First-principles data

PBE0-D3(BJ) gives gaseous [ScF3]2 a permanent electric dipole moment of 0.01 D, an ε$_{HOMO}$ of -11.44 eV, a theoretical HOMO/LUMO gap, ΔE$_{H}$-L of 9.24 eV, a ZPE correction to the electronic energy of 35.8 kJ/mol, an absolute entropy at 298 K (standard state) of 427 J/(mol K) and a harmonic frequency of the strongest IR band of 735 cm⁻¹.

scalar-relativistic r2SCAN gives an isolated neutral Ne–Al atom pair (lowest electronic state found, positive if the Al end is positive) a dipole moment μ at an interatomic distance of 2.6 Å of -0.61 D, a dipole moment μ at an interatomic distance of 2.8 Å of -0.39 D and a dipole moment μ at an interatomic distance of 3 Å of -0.25 D.

ωB97X-D3(BJ) predicts that gaseous Ti(CH3O)Br3 has a net dipole moment of 3.88 D.

ωB97M-V without VV10//ωB97X-D3(BJ) gives gaseous PbCl2 (name: lead dichloride) a net dipole moment of 4.51 D.

PBE0-D3(BJ) predicts that gaseous Ru(CH2CHCH2)2(cod) (cod: 1,5-cyclooctadiene) has a molecular dipole of 0.20 D, an ε$_{HOMO}$ of -6.08 eV, a theoretical energy gap between the HOMO and LUMO of 5.86 eV, a zero-point correction of 861.6 kJ/mol and a standard molar entropy S°_m(298 K) of 477 J/(mol K).

ωB97M-V without VV10//ωB97X-D3(BJ) gives gaseous AsH2(SiH3) (name: (silyl)arsine) a net dipole moment of 0.28 D.

PBE0-D3(BJ) predicts that gaseous TaHI4 has a permanent electric dipole moment of 0.74 D, an ε$_{HOMO}$ of -7.25 eV, a theoretical HOMO/LUMO gap, ΔE$_{H}$-L of 3.78 eV, a ZPE correction to the electronic energy of 26.8 kJ/mol, an absolute entropy at 298 K (standard state) of 443 J/(mol K) and a harmonic frequency of the strongest IR band of 214 cm⁻¹.

scalar-relativistic r2SCAN gives an isolated neutral Mn–Lu atom pair (lowest electronic state found, positive if the Lu end is positive) a dipole moment μ at an interatomic distance of 1.3 Å of 0.22 D, a dipole moment μ at an interatomic distance of 1.4 Å of 0.66 D, a dipole moment μ at an interatomic distance of 1.5 Å of 1.17 D, a dipole moment μ at an interatomic distance of 1.6 Å of 1.15 D, a dipole moment μ at an interatomic distance of 1.8 Å of -0.18 D and a dipole moment μ at an interatomic distance of 2 Å of 1.00 D.